Calculated properties

Task: estimate the r2SCAN result for ScMgNi2 [No. 123].
Answer: interband ε2 (3 eV) 13 and interband ε2 (5 eV) 6.7

Task: estimate the r2SCAN result for Sr2MgS3 [No. 164].
Answer: mean electron mass 0.45 electron masses

Task: estimate the r2SCAN result for La2GaAl3 [Fmmm].
Answer: interband ε2 (0.5 eV) 12, interband ε2 (0.75 eV) 13, interband ε2 (1 eV) 16, interband ε2 (1.25 eV) 22, interband ε2 (1.5 eV) 19 and interband ε2 (2 eV) 16

Task: estimate the r2SCAN result for LiCeBe2H8 [No. 147].
Answer: energy above hull 0.0 meV/atom, cohesive energy 3.01 eV/atom and density 2.52 g/cm³

Task: estimate the r2SCAN result for CsPb2IF4 [No. 123].
Answer: hole mass (in the ab plane) 0.61 m_e

Q: What does r2SCAN+rVV10 give for AsPSe4 [No. 15]?
A: The energy of formation is 0.03 eV per atom.

Task: estimate the r2SCAN+rVV10 result for TlAgRe2O8 [No. 12].
Answer: mean electron mass 3.80 electron masses

Q: What does r2SCAN+rVV10 give for C18H16 [No. 14]?
A: The distance to the next valence band is 0.00 eV.

Task: estimate the r2SCAN result for FeNiCu [P4/nmm].
Answer: states at the Fermi level 0.77 per eV per atom

Task: estimate the r2SCAN result for Ba2Al3Ge [No. 25].
Answer: electrons per atom (filled shells, Ge 4p) 3.4 and band centre from the Fermi level (filled shells, Ge 4p) -2.34 eV

Task: estimate the r2SCAN result for WPt3 [No. 139].
Answer: states at the Fermi level 0.67 per eV per atom

Task: estimate the r2SCAN result for LiSr2ScB4O10 [No. 14].
Answer: distance to the next valence band 0.00 eV

Task: estimate the r2SCAN+rVV10 result for Cd3In2Se3S3 [R3].
Answer: mean Bader charge (Cd) 0.81 e, mean Bader charge (In) 1.31 e, mean Bader charge (Se) -0.78 e and mean Bader charge (S) -0.91 e

Task: estimate the r2SCAN+rVV10 shifted to the HSE06 gap result for BiAsO3 [No. 14].
Answer: refractive index at long wavelengths 2.23, electronic permittivity 4.99, refractive index at 589 nm 2.32, birefringence at long wavelengths 0.027, birefringence at 589 nm 0.038 and Abbe number 21

Q: What does r2SCAN give for Sc2Au4ZnAl [R-3m]?
A: The width of hyperbolic range is 0.00 eV and the mean interband ε2 from 800 to 2500 nm is 34.

Task: estimate the r2SCAN result for La2PdAu [No. 38].
Answer: volume 26.8 Å³ per atom